We ran r²SCAN on tetragonal Ta₄Ru (I4/m, #87) and found that its color coordinate L* is 80, its CIELAB a* is 1, its b* coordinate in CIELAB colour space is 2 and its C* value in CIELAB color space is 2.

We ran r²SCAN on hexagonal NaPd₆Si₄ (P6̄m2, #187) and found that its color coordinate L* is 74, its CIELAB a* is 3, its b* coordinate in CIELAB colour space is -3 and its C* value in CIELAB color space is 5.

We ran r²SCAN on Mg2Pt4AlSi3 (P-4m2) and found that its color coordinate L* is 78, its CIELAB a* is -2, its b* coordinate in CIELAB colour space is 3 and its C* value in CIELAB color space is 4.

When orthorhombic Sr₃SnN (Cmmm, #65) is calculated with r2SCAN+rVV10, the color coordinate L* is 68, the CIELAB a* is 0.00, the b* coordinate in CIELAB colour space is -4 and the C* value in CIELAB color space is 4.

We ran r²SCAN on monoclinic AuIn₃Sn (C2/m, #12) and found that its color coordinate L* is 91, its CIELAB a* is 0.00, its b* coordinate in CIELAB colour space is 0.00 and its C* value in CIELAB color space is 1.

We ran r²SCAN on orthorhombic Y₆Ag₅Ge (Cmmm, #65) and found that its color coordinate L* is 72, its CIELAB a* is 2, its b* coordinate in CIELAB colour space is 7 and its C* value in CIELAB color space is 8.

We ran r²SCAN on monoclinic La₂Ir₂Ga (C2/c, #15) and found that its color coordinate L* is 75, its CIELAB a* is 2, its b* coordinate in CIELAB colour space is 0.00 and its C* value in CIELAB color space is 2.

When orthorhombic Ta₄NbRh (Cmmm, #65) is calculated with r²SCAN, the color coordinate L* is 84, the CIELAB a* is -1, the b* coordinate in CIELAB colour space is 2 and the C* value in CIELAB color space is 2.

When hexagonal Nb₄InC₂As (P6̄m2, #187) is calculated with r²SCAN, the color coordinate L* is 77, the CIELAB a* is -2, the b* coordinate in CIELAB colour space is 1 and the C* value in CIELAB color space is 3.

We ran r²SCAN on orthorhombic PdPtP (Pnma, #62) and found that its color coordinate L* is 78, its CIELAB a* is 3, its b* coordinate in CIELAB colour space is 2 and its C* value in CIELAB color space is 4.

When Pt7Cu3 (C2/m) is calculated with r²SCAN, the color coordinate L* is 88, the CIELAB a* is -1, the b* coordinate in CIELAB colour space is 5 and the C* value in CIELAB color space is 5.

When hexagonal NdPdSn (P6̄2m, #189) is calculated with r²SCAN, the color coordinate L* is 75, the CIELAB a* is 3, the b* coordinate in CIELAB colour space is 1 and the C* value in CIELAB color space is 3.

When orthorhombic La₂GaSi₂ (Immm, #71) is calculated with r²SCAN, the color coordinate L* is 78, the CIELAB a* is 3, the b* coordinate in CIELAB colour space is 2 and the C* value in CIELAB color space is 3.

We ran r²SCAN on orthorhombic Y₆AgZn₅ (Cmmm, #65) and found that its color coordinate L* is 74, its CIELAB a* is 1, its b* coordinate in CIELAB colour space is 1 and its C* value in CIELAB color space is 2.

We ran r²SCAN on orthorhombic DyRu₂SiC (Cmcm, #63) and found that its color coordinate L* is 75, its CIELAB a* is -2, its b* coordinate in CIELAB colour space is 3 and its C* value in CIELAB color space is 3.

When cubic FeIr (Pm3̄m, #221) is calculated with r²SCAN, the color coordinate L* is 85, the CIELAB a* is -5, the b* coordinate in CIELAB colour space is 1 and the C* value in CIELAB color space is 5.

When rhombohedral Ca₂Mg₁₇ (R3̄m, #166) is calculated with r²SCAN, the color coordinate L* is 94, the CIELAB a* is -1, the b* coordinate in CIELAB colour space is 0.00 and the C* value in CIELAB color space is 1.

When orthorhombic ScMg₅Rh₆ (Cmmm, #65) is calculated with r²SCAN, the color coordinate L* is 79, the CIELAB a* is -1, the b* coordinate in CIELAB colour space is 4 and the C* value in CIELAB color space is 5.

When tetragonal TaPdGa (I4mm, #107) is calculated with r²SCAN, the color coordinate L* is 77, the CIELAB a* is -2, the b* coordinate in CIELAB colour space is 3 and the C* value in CIELAB color space is 3.

When monoclinic BaZnInBi₂ (C2/m, #12) is calculated with r2SCAN+rVV10, the color coordinate L* is 77, the CIELAB a* is 2, the b* coordinate in CIELAB colour space is -5 and the C* value in CIELAB color space is 5.

We ran r²SCAN on monoclinic Y₃Ni₄Zn₂ (C2/m, #12) and found that its color coordinate L* is 80, its CIELAB a* is 0.00, its b* coordinate in CIELAB colour space is 1 and its C* value in CIELAB color space is 1.

When orthorhombic CoRh₂Al₈ (Immm, #71) is calculated with r²SCAN, the color coordinate L* is 74, the CIELAB a* is 1, the b* coordinate in CIELAB colour space is -3 and the C* value in CIELAB color space is 3.

We ran r2SCAN+U on Sr2FeZrO6 (Fm-3m) and found that its color coordinate L* is 32, its CIELAB a* is 6, its b* coordinate in CIELAB colour space is -15 and its C* value in CIELAB color space is 17.

When orthorhombic VWCr (Cmcm, #63) is calculated with r²SCAN, the color coordinate L* is 81, the CIELAB a* is -1, the b* coordinate in CIELAB colour space is -1 and the C* value in CIELAB color space is 2.